DFT results

crystal  system  theory  remark  result
amorphous In-Zn-O with In:Zn = 5:1  O atom (bonded to 3 In and 1 Zn; 3.26 Å from the defect) at an O vacancy (charge 0; the missing O was bonded to 2 In and 2 Zn; nearest metals In at 1.6 Å, Zn at 1.9 Å, In at 2.2 Å, Zn at 2.7 Å and In at 3.8 Å)  HSE06 on r2SCAN geometries  such values missed their lab check; a learned potential made the glass; it may ionize in a larger cell  ¹⁷O C_Q -2.00 MHz
wurtzite AlN with Sr on 12.5% of the cation sites and Hf on 12.5% of the cation sites  stress-free, one quasi-random Al36Sr6Hf6N48 cell, uniform polarization reversal through the layered hexagonal structure  r2SCAN+rVV10  not checked against measurements  energy barrier for polarization reversal 237.5 meV per formula unit; energy difference between the reversed and initial states at fixed dopant positions -15.2 meV per formula unit; P<sub>s</sub> along c (ΔP/2) 118.2 μC/cm²
monoclinic zirconium dioxide  Si–Sr defect pair (Si<sub>Zr</sub>–Sr<sub>Zr</sub>), charge -2, C1 symmetry, local vibrational mode: the 2nd highest of 3, mainly a stretch of O-Si  r2SCAN  the structure may be metastable in r2SCAN  squared amplitude of the normalised mass-weighted eigenvector on one O atom at a distance of 1.63 Å from the defect Si 0.60; kinetic energy distribution (KED) fraction for the Si atom in the defect 0.30
amorphous In-Ga-Zn oxide (In:Ga:Zn = 2:3:1)  Ga atom (bonded to 4 O; 3.32 Å from the defect) at an O vacancy (charge +2; the missing O was bonded to 1 In, 2 Ga and 1 Zn; nearest metals Zn at 2.2 Å, Ga at 2.3 Å, Ga at 2.3 Å, In at 2.5 Å and Ga at 3.3 Å)  LAK on r2SCAN geometries  such values missed their lab check; a learned potential made the glass; includes a lasting rearrangement of the glass; the sign means little, as η is near 1  ⁷¹Ga QCC (C_Q) -15.4 MHz